Calculated properties

| compound | space group | case | functional | remark | result | measured |
|---|---|---|---|---|---|---|
| SBr | Aea2, orthorhombic | - | PET-OMat-S+D3(BJ) (machine-learned potential) | doubtful: it relaxed to a cell whose proportions differ from the given one's by over 8%; without LO-TO splitting | highest Γ-point phonon frequency 559 1/cm | - |
| MgSc2Ga | P4/mmm, tetragonal | - | HSE | without LO-TO splitting | highest Γ-point phonon frequency 305 1/cm | - |
| CeCoIrGe2 | I-4m2, tetragonal | - | GGA-PBEsol | - | volume 16.7 A^3/atom | - |
| Y2Sc2Se3S | Pm | - | HSE | without LO-TO splitting | highest Γ-point phonon frequency 330 1/cm | - |
| Al2InP3 | P6_322, hexagonal | -1.2% biaxial strain in the (10-10) plane | HSE | - | electronic DOS in a window of about ±0.4 eV centered on the Fermi energy 0.230 states/eV per atom; E(ε) − E(0) 2.876 meV atom⁻¹; half-trace of the in-plane stress tensor (compression negative) -2.310 GPa | - |
| SrScGa | P4/nmm | on the lattice of SrScSn | GGA-PBEsol | doubtful | electron-phonon resistivity at 300 K 109.1 micro-ohm cm | - |
| Na4OI2 | I4/mmm, tetragonal | - | GGA-PBEsol | - | lowest Γ-point phonon frequency excluding acoustic modes (imaginary reported as negative) 51.18 1/cm; average high-frequency dielectric constant 3.558; average κ_L at 300 K 1.169 W m⁻¹ K⁻¹; lattice thermal conductivity perpendicular to the c axis at 300 K 1.372 W m⁻¹ K⁻¹; κ_L along the c axis at 300 K 0.762 W m⁻¹ K⁻¹; directionally averaged lattice thermal conductivity at 300 K without isotope scattering 1.169 W m⁻¹ K⁻¹ | - |
| BaSrZrPdO6 | F-43m, cubic | - | r²SCAN | doubtful | electron effective mass 0.38 mₑ | - |
| Cs2MgPbS4 | I-42m, tetragonal | - | DD-r2SCANH | - | calculated energy band gap 3.39 eV | - |
| Ti4Cd3Hg | I4/mmm, tetragonal | - | BEEF-vdW | - | net magnetic moment μ 0.52 Bohr magnetons per atom | - |
| Pt3Au2Cu | P-3m1, trigonal | - | HSE | - | volume 15.4 A^3/atom | - |
| Sn2Bi2Te5 | P-3m1 | - | HSE | - | calculated smallest direct gap 0.726 eV | - |
| YLuV2Se8 | I-4 | +1.5% biaxial strain in the (001) plane | GGA-PBEsol | doubtful: the gap is so narrow that the bands may be crossed or inverted | calculated energy band gap 0.11 eV | - |
| Be4Te3Se | Amm2, orthorhombic | +3% biaxial strain in the (010) plane, other dimensions held | HSE | - | lowest Γ-point phonon frequency excluding acoustic modes (imaginary reported as negative) 39.47 1/cm | - |
| B2 CoGa | - | +2% biaxial strain in the (111) plane | GGA-PBEsol | - | electronic DOS in a window of about ±0.2 eV centered on the Fermi energy 0.735 states/eV per atom; mean carrier speed at the Fermi energy 2.590 10⁵ m/s; E(ε) − E(0) 11.34 meV atom⁻¹; half-trace of the in-plane stress tensor (compression negative) 7.617 GPa | - |
| TaNb2Mo5 | I4/mmm, tetragonal | - | HISS | - | electronic DOS in a window of about ±0.2 eV centered on the Fermi energy 0.441 states/eV per atom | - |
| Mg2CdPd3Zn2 | Immm | - | GGA-PBEsol | - | longitudinal wave velocity of the polycrystalline aggregate 4.610 km/s; polycrystalline transverse sound velocity 2.378 km/s; Debye temperature from elastic constants 318.9 K | - |
| Ga2Se2Te | I4_1md, tetragonal | +1% uniaxial strain along [001], other dimensions held | r²SCAN | - | lowest Γ-point phonon frequency excluding acoustic modes (imaginary reported as negative) 44.34 1/cm; average high-frequency dielectric constant 6.190; isotropically averaged refractive index n(λ → ∞) 2.488; Δn (n_e − n_o) -0.090 | - |
| Fe2In3 | P-3m1 | - | r²SCAN | - | heat of formation 0.12 eV/atom | - |
| B19 VPt | - | +4.5% uniaxial strain along [001] | GGA-PBEsol | without LO-TO splitting | highest Γ-point phonon frequency 245 1/cm | - |
| YAgGe2S4 | P2/m, monoclinic | - | TM | - | calculated energy band gap 0.35 eV | - |
| krypton | P6_3/mmc, hexagonal | at 1 GPa | DFT-LDA | - | volume 34.0 A^3/atom | - |
| mercurous tungstate | C2/c, monoclinic | - | GGA-PBEsol | - | heat of formation -1.40 eV/atom | Hg2WO4 (phase not stated): formation enthalpy = -958 kJ/mol (298 K) |
| BeLiAgGeS4 | I-4 | - | r²SCAN | - | volume 19.0 A^3/atom | - |